r2SCAN+rVV10 gives In<sub>3</sub>K<sub>3</sub>Rh<sub>9</sub>Sn<sub>8</sub> (space group R-3m, rhombohedral) (remark: the magnetic order is undecided) a largest site-resolved magnetic moment of 0.24 μ_B, a saturation magnetization of 0.02 T, a magnitude of the spin polarization at the Fermi level of 20 % and an energy change from FM to the most stable non-FM ordering of 1 meV per magnetic atom. r2SCAN+rVV10 gives Hg2Zn2Sn3GeP8 (space group P-4) a magnetic moment per atom of 0.00 μB per atom. r2SCAN+rVV10 predicts that Mg<sub>4</sub>N<sub>2</sub>S (space group Pnma, orthorhombic) has a bulk modulus B of 108 GPa. r2SCAN meta-GGA gives Ca<sub>4</sub>Fe<sub>2</sub>KO<sub>11</sub>SbTi (space group P2<sub>1</sub>, monoclinic) a largest site-resolved magnetic moment of 3.84 μ_B, a saturation magnetization of 0.00 T and an energy change from FM to the most stable non-FM ordering of -148 meV per magnetic atom. r2SCAN meta-GGA predicts that the (001) surface of LiNi2Ga3 (space group P4/mmm) (no spin) has a surface formation energy of 0.96 J/m2. r2SCAN meta-GGA predicts that La3RuPt2In3 (space group Pnma) has a density ρ of 9.81 g/cc, an E<sub>hull</sub> (compound itself excluded from the hull) of 21 meV atom⁻¹, an atomisation energy per atom of 4.95 eV/atom and a Fermi-level density of states of 0.56 per eV per atom. r2SCAN meta-GGA gives GaReW<sub>2</sub> (space group P4/nmm, tetragonal) a density ρ of 17.11 g/cc, an E<sub>hull</sub> (compound itself excluded from the hull) of -4 meV atom⁻¹, an atomisation energy per atom of 6.64 eV/atom and a Fermi-level density of states of 0.26 per eV per atom. r2SCAN+rVV10 gives the (01-12) surface of Fr2Au (space group P-3m1) a surface formation energy of 0.15 J/m2. r2SCAN meta-GGA gives CoHf<sub>3</sub>Te<sub>6</sub> (space group R-3, rhombohedral) a magnetic moment per atom of 0.00 μB per atom. r2SCAN meta-GGA gives Ag<sub>2</sub>GeMgS<sub>4</sub> (space group I-42m, tetragonal) a density ρ of 4.09 g/cc, an E<sub>hull</sub> (compound itself excluded from the hull) of 23 meV atom⁻¹ and an atomisation energy per atom of 3.53 eV/atom. r2SCAN+rVV10 predicts that BaBi<sub>2</sub>Pd<sub>2</sub> (space group P2<sub>1</sub>/m, monoclinic) has a density ρ of 9.80 g/cc, an E<sub>hull</sub> (compound itself excluded from the hull) of -56 meV atom⁻¹, an atomisation energy per atom of 3.95 eV/atom and a Fermi-level density of states of 0.49 per eV per atom. r2SCAN+rVV10 gives NaRb<sub>2</sub> (space group P6<sub>3</sub>/mmc, hexagonal) a formation energy of 0.06 eV/atom.